First-principles data

- InGaAlAs3(010) (#8), 8.3 Å film: PBEsol computed energy band gap 1.2 eV
- titanium monosilicide (#65), silicon-site germanium (GeSi), under +1.2% of biaxial strain in the (100) plane, 6.25% Ge: PBEsol electronic density of states near the Fermi level (within about 0.4 eV) 0.598 states/eV per atom
- GeSb2SeTe3 (#160), ultrathin sheet, 1 layer: rev-vdW-DF2 cleavage energy Ecl 0.4 J/m2
- wurtzite indium arsenide (#186), neutral native indium interstitial (In_i), under -3% of biaxial strain in the (0001) plane, 36-atom cell, In-rich: PET-MAD-S 1.6 (machine-learned potential) formation energy 1.7 eV
- Ge9Si (#8), neutral silicon-on-germanium antisite defect (SiGe) (site 5 of 9), 30-atom cell, Si-rich: LDA (remark: doubtful) formation energy 0.1 eV
- Cu4ICl3 (#160), under -1% of biaxial strain in the (111) plane (on the ordered crystal's own axes): PBEsol lattice parameter a 7.671 Å, unit-cell parameter c 9.526 Å
- MoSTe, neutral Te vacancy in a sheet, 36-atom cell: PBE distance between the outermost atomic planes 3.552 Å, average nearest-neighbor outward relaxation at the defect site -0.052 Å, largest displacement of a host atom 0.149 Å
- TaWN2(11-20) (#156), 4.5 Å film: PBE electronic density of states near the Fermi level (within about 0.2 eV) 0.357 states/eV per atom
- NbWAl10 (#149), neutral missing aluminum atom (VAl) (site 3 of 5), 36-atom cell: PBE (remark: doubtful: the average over energy may be far from the value at the Fermi level itself, and can even change the other way) electronic density of states near the Fermi level (within about 0.4 eV) 0.339 states/eV per atom
- GeC5Si2(010) (#8), 6.0 Å film: PBE VBM depth below vacuum 5.1 eV
- Sc5InN6 (#65), neutral missing nitrogen atom (VN) (site 4 of 4), 24-atom cell, from the pure elements: PBE formation energy 1.8 eV
- Zr2SiGe (Pmn21), (100) surface, 5.7 Å film: PBE (remark: doubtful: it includes the strain energy of another functional's geometry) surface energy γ 1.6 J/m2
- MnSSe (P2/m), sheet, 1 layer: LDA vacuum work function 5.6 eV
- HfTiO4 (I41/a): MS2 (remark: doubtful: it includes the strain energy of another functional's geometry) mixing energy relative to HfO2 and TiO2 in the P42/nmc structure -48.42 meV/atom
- SrZn2Ag(110) (#123), 7.3 Å film: RPBE vacuum work function 2.9 eV
- Si3Sb4 (I-43d), Ga substituting for Si, 8.33% Ga: PBE lattice parameter a 9.205 Å, average nearest-neighbor distance at the 4-coordinate dopant site 2.751 Å, relative change in mean atomic volume 2.015 %